crystal  space group  case  method  remark  surface energy [J/m2]
Ga$_5$Rh$_6$Cr  #65  (132)-oriented surface  r2SCAN  -  1.61
Cu$_2$SrO$_2$  #141  (100)-oriented surface  r2SCAN  may be polar  0.96
CuAu-ordered In$_{0.5}$Al$_{0.5}$As  #115  (112)-oriented surface  r2SCAN  -  0.69
Hf6Ni7Al16  Fm-3m  (111) surface, no spin  r2SCAN  -  1.93
SnAlAgTe$_4$  #82  (213)-oriented surface  r2SCAN+rVV10  may be polar  0.53
Ni$_{16}$Mn$_6$As$_7$  #225  (110)-oriented surface  r2SCAN  -  1.49
SnCo$_5$Fe$_2$  #55  (041)-oriented surface  r2SCAN  -  1.65
AgHf4N3  R-3m  (01-15) surface  r2SCAN  -  1.84
AlB2-type Ni$_2$Th  -  (10$\bar{1}$1)-oriented surface, non-spin-polarized  r2SCAN  -  1.30
Sr3Zr4Ge(AsO4)8  Cm  (100) surface  r2SCAN  -  0.57
Pd$_2$YGe  #62  (111)-oriented surface  r2SCAN  -  1.39
Cu2HgSnTe2Se2  C2  (11-1) surface  r2SCAN  -  0.35